First-principles data

formula	system	theory	remark	result
the reaction RuH(PF2)(PF3)2* → RuH(PF2)(PF3)* + PF3* on Ru(0001)	-	harmonic transition-state theory on optB88-vdW//rev-vdW-DF2	the same calculation in rev-vdW-DF2 missed its lab check on barriers; an earlier saddle may be higher	log10(kf/s⁻¹) at 200 °C 5.9; log10(kf/s⁻¹) at 300 °C 7.1; log10(kf/s⁻¹) at 400 °C 7.9; common logarithm of the rate constant of the back reaction in s⁻¹ per site, at 300 °C and unit coverages 6.5
AlH2(acac) adsorbed on the Mo(110) surface	acac: acetylacetonate	r²SCAN+rVV10//rev-vdW-DF2	the same calculation in rev-vdW-DF2 missed its lab check on binding energies; some starts fell apart, so it may be short-lived	Gibbs free energy change on adsorption (harmonic) at 200 °C and 10 Pa -2.47 eV; Gibbs free energy change on adsorption (harmonic) at 300 °C and 10 Pa -2.15 eV; Gibbs free energy change on adsorption (harmonic) at 400 °C and 10 Pa -1.84 eV
Σ83 (119)[1-10] symmetric tilt grain boundary in fluorite CoSi2	-	PBEsol	not checked against measurements; may include another fault beside the boundary; a lower structure may exist; may not be converged	interfacial work of separation 4.01 J/m2
the gas-phase dissociation InBr3(OMe2)⁻ (in loosely held pieces) → InBr3⁻ + Me2O	-	ωB97M-V//ωB97X-D3(BJ)	not checked against measurements	dissociation energy at 0 K 0.21 eV
sinoite (Si2N2O)	hydrogen interstitial paired with antisite oxygen on the nitrogen sublattice (H_i–O_N), charge 0, atom: Si with 1 H at 1.46 Å, 1 O at 1.62 Å and 2 N at 1.74 Å, 1.5 Å from the defect	r2SCAN	-	ground-state q_Bader(Si) 3.02 e; Si Bader charge variation ΔQ with respect to the perfect lattice -0.11 e
tBuNH2 adsorbed on hydroxylated α-Al2O3(0001), with 15.3 bridging OH per nm²	adsorbed as the whole molecule, 0.73 per square nanometre	r²SCAN+rVV10	-	deformation energy of the surface 0.04 eV; adsorbate preparation energy 0.01 eV; interaction term of the adsorption energy, with adsorbate and surface in their deformed geometries -0.71 eV; non-local van der Waals contribution to the adsorption energy -0.26 eV
V single atom on defective free-standing 1H-MoS2 monolayer with a four-atom vacancy (1 Mo + 3 neighbouring S) cut from the upper side	-	r²SCAN+rVV10	this method missed its lab check; the top is a crossing of two electronic states	saddle-point energy for permeation relative to the free atom -6.08 eV; energy of the penetration transition state referenced to bulk V -1.17 eV; saddle-point energy for permeation through the sheet, relative to an adatom on the pristine sheet -3.64 eV
amorphous Ga-Zn oxide (Ga:Zn = 5:1)	O atom (bonded to 2 Ga and 1 Zn; to 1 Ga and 2 Zn without the defect; 2.45 Å from the defect) at interstitial H (charge -1; as H on metal; nearest metals Zn at 1.7 Å, Ga at 1.7 Å, Zn at 3.1 Å, Ga at 3.2 Å and Zn at 3.2 Å)	HSE06 on r²SCAN geometries	such values missed their lab check; a learned potential made the glass; usually not the lowest form at this charge; includes a lasting rearrangement of the glass	C_Q(¹⁷O) 4.93 MHz
electron-impact cracking of RhOCl gas to RhCl⁺ + O + 2e⁻	-	B2GP-PLYP-D3(BJ)//ωB97X-D3(BJ)	not checked against measurements	thermochemical onset at 0 K 13.09 eV
hydroxylated monoclinic ZrO2(-111), with 4.5 bridging OH per nm²	etch step HF(g) → F (on 1 Zr) + H (on 1 O) (HF splitting its H-F bond, starting over Zr and O), cell area 1.33 nm²	r²SCAN+rVV10	not checked against measurements; other bonds change too	energy of the same dissociation (from the separated reactants to its lowest product found, which may be bonded otherwise than in the equation) -1.48 eV
interstitial hydrogen in amorphous indium gallium oxide (In:Ga = 1:1)	180-atom supercell, sample 8, EF at the CBM, referenced to ½H2	HSE06	a learned potential made the glass; not checked against measurements	E_f at the most stable site (q = +1) -1.10 eV; E_form at the most stable site (q = -1, hydride only for q = -1) 1.11 eV; energy of formation at the most favourable site as a hydroxyl group with two neighbouring trapped electrons (charge -1) 0.88 eV
gas-phase abstraction Ru(dmbd)(CO)3 + CH3 → Ru(CH3C(CH2)C(CH2)CH2)(CO)3 + CH4	dmbd: 2,3-dimethylbutadiene	r²SCAN-D4//ωB97X-D3(BJ)	the same calculation in ωB97M-V missed its lab check on activation energies	298 K activation enthalpy for the doublet channel measured from the separated-reactant asymptote 26.7 kJ mol⁻¹
elementary step N(CH3)3* → CH3N(CH2)CH3* + H* at the Al/Ni-terminated (110) surface of NiAl	-	rev-vdW-DF2	not checked against measurements	surface reaction energy ΔE, each adsorbate in its own cell 0.48 eV
MoI4* + SiI3* → MoI3* + SiI4* on Mo5Si3(110) (Si termination)	-	harmonic transition-state theory on RPBE//rev-vdW-DF2	close to its periodic image, so may depend on the cell's size; the saddle is only one stage's, and another may be higher; DFT didn't follow the whole path	lg(kf/s⁻¹) at 200 °C, site-normalised, unit coverages -3.9; lg(kf/s⁻¹) at 300 °C, site-normalised, unit coverages -1.0; lg(kf/s⁻¹) at 400 °C, site-normalised, unit coverages 1.1; common logarithm of the rate constant of the back reaction in s⁻¹ per site, at 300 °C and unit coverages -14.7
the gas-phase dissociation Sn(SiMe3)Cl3 → Sn(SiMe3)Cl2 + Cl	-	r²SCAN-D4//ωB97X-D3(BJ)	not checked against measurements	ΔE_diss(0 K) 3.66 eV
gaseous TiI3	-	ωB97M-V//ωB97X-D3(BJ)	-	ground-state multiplicity 2